Task: estimate the an index that was given by hand result for Al<sub>2</sub>GeSe in #122 (gap: HSE06, wavelength: 633, pitch: 285, height: 316) (remark: with an index that was given by hand).
Answer: zone efficiency of a planar lens at 633 nm 71.8 %, film refractive index at 633 nm 3.35 and extinction coefficient κ of the film at a wavelength of 633 nm 0.02

Task: estimate the r²SCANh result for LaTa<sub>3</sub>O<sub>9</sub> in #62.
Answer: magnetization M 0.00 μB/atom

Task: estimate the HSEsol result for Al<sub>2</sub>SnTe in #122.
Answer: enthalpy of formation -0.16 eV per atom

Task: estimate the HSE06 result for Ba3SrO4 in Pm-3m.
Answer: calculated VBM–CBM gap 3.45 eV

Q: What does r²SCAN+U with independent particles and r²SCAN+U's gap, where absorption reaches 1 per μm give for iron(II) oxide in #15 (gap: own, wavelength: 633, thickness: 200) (remark: 1.23 eV above the gap)?
A: The absorption onset (α = 1 μm⁻¹) is 3.02 eV.

Task: estimate the r²SCAN result for Sc<sub>2</sub>Ir in #227.
Answer: enthalpy of formation -0.81 eV per atom

Task: estimate the r²SCAN+rVV10 result for BaPd<sub>2</sub>Ga in #59.
Answer: D<sub>calc</sub> 7.52 g/cc, E<sub>hull</sub> (compound itself excluded from the hull) 8 meV per atom, cohesive energy (E<sub>coh</sub>) 4.25 eV per atom and density of states at the Fermi level 0.32 per eV per atom

Task: estimate the r²SCAN result for Fe<sub>3</sub>Al<sub>2</sub> in #43.
Answer: cell volume per atom 12.7 A^3/atom